- perovskite KTaO$_3$, [110], [001] shear strain component = +1.2%: PBEsol strain energy 0.567 meV atom⁻¹, shear stress τ 1.196 GPa
- Be2Cd2ZnHgS6 (space group Cm), +0.75% shear strain between [100] and [010]: MACE-MPA-0 (machine-learned potential) strain energy 0.052 meV atom⁻¹, shear stress τ 0.104 GPa
- Ag2CuAsTe4 (space group I-4), +2% biaxial strain in the (110) plane: PET-OMAD-S (machine-learned potential) strain energy 4.799 meV atom⁻¹, mean biaxial stress (tension positive) 1.296 GPa
- AlInN$_2$ (space group #115), +3% [100] uniaxial strain, lateral dimensions fixed: SOGGA11 strain energy 9.951 meV atom⁻¹, σ (uniaxial, tension positive) 8.244 GPa
- Cd$_2$HgSe$_3$ (space group #9), -0.75% equibiaxial strain in (001): MACE-MPA-0 (machine-learned potential) strain energy 0.748 meV atom⁻¹, mean biaxial stress (tension positive) -0.527 GPa
- Al$_4$P$_2$AsSb (space group #160), (0001) biaxial strain, ε$_∥$ = +3%, ε$_⊥$ = 0: PBEsol strain energy 21.12 meV atom⁻¹, mean biaxial stress (tension positive) 4.606 GPa
- AlN (space group #225), uniaxial [111] strain of -1.6%: LDA strain energy 4.867 meV atom⁻¹, σ (uniaxial, tension positive) -11.36 GPa
- In$_2$Al$_4$P$_3$As$_3$ (space group #156), +2% equibiaxial strain in (0001): r²SCAN strain energy 9.209 meV atom⁻¹, mean biaxial stress (tension positive) 3.060 GPa
- Ga$_2$PAs (space group #156), (0001) biaxial strain, ε$_∥$ = +1%, ε$_⊥$ = 0: WC strain energy 2.511 meV atom⁻¹, mean biaxial stress (tension positive) 1.875 GPa
- Mg$_3$ZnSe$_4$ (space group #38), -1% equibiaxial strain in (010): optPBE-vdW strain energy 1.265 meV atom⁻¹, mean biaxial stress (tension positive) -0.721 GPa
- Bi3S3O2 (space group I4/mmm), -3% uniaxial strain along [100]: rVV10 strain energy 5.591 meV atom⁻¹, σ (uniaxial, tension positive) -2.760 GPa
- trigonal Mg$_3$Sb$_2$, uniaxial [0001] strain of +1%: LDA strain energy 0.565 meV atom⁻¹, σ (uniaxial, tension positive) 0.710 GPa
- CsTiO$_6$I (space group #149), -2% equibiaxial strain in (0001): r²SCAN strain energy 9.574 meV atom⁻¹, mean biaxial stress (tension positive) -4.456 GPa
- AuCd-type MoPt, [010], [001] shear strain component = +1.2%: PET-OMAD-S (machine-learned potential) strain energy 0.951 meV atom⁻¹, shear stress τ 1.720 GPa
- InAl$_5$As$_3$P$_3$ (space group #156), -3% equibiaxial strain in (0001): r²SCAN+D3(BJ) strain energy 23.68 meV atom⁻¹, mean biaxial stress (tension positive) -5.854 GPa
- Hg$_5$Se$_4$Te (space group #160), uniaxial [0001] strain of -1.2%: PBEsol strain energy 0.767 meV atom⁻¹, σ (uniaxial, tension positive) -0.686 GPa
- Al$_2$S$_2$ClBr (space group #8), +2.4% equibiaxial strain in (010): r²SCAN+D3(BJ) strain energy 2.294 meV atom⁻¹, mean biaxial stress (tension positive) 0.558 GPa
- CSi$_3$ (space group #187), +2.25% equibiaxial strain in (0001): MEAM (force field) strain energy 19.71 meV atom⁻¹, mean biaxial stress (tension positive) 8.911 GPa
- Föppl-structure LiO, [0001], [11$\bar{2}$0] shear strain component = +1.5%: SevenNet-l3i5 (machine-learned potential) strain energy 0.179 meV atom⁻¹, shear stress τ 0.458 GPa
- Sr$_2$Ca$_2$SbBiO (space group #107), uniaxial [001] strain of -2%: MS-PBEl strain energy 2.730 meV atom⁻¹, σ (uniaxial, tension positive) -1.462 GPa
- MgIn$_2$SeS$_3$ (space group #1), uniaxial [100] strain of +1.2%: PBEsol strain energy 0.236 meV atom⁻¹, σ (uniaxial, tension positive) 0.250 GPa
- YSeI (space group #59), -3% equibiaxial strain in (001): r²SCAN+D3(BJ) strain energy 16.86 meV atom⁻¹, mean biaxial stress (tension positive) -2.583 GPa
- body-centered cubic Na, -0.75% equibiaxial strain in (111): r²SCAN (remark: doubtful: the k-mesh, or the interpolation on it, may be too coarse) strain energy 0.133 meV atom⁻¹
- K2RbH2F (space group I4/mmm), ε_biax = +0.75% in the (001) plane: r²SCAN strain energy 0.366 meV atom⁻¹, mean biaxial stress (tension positive) 0.344 GPa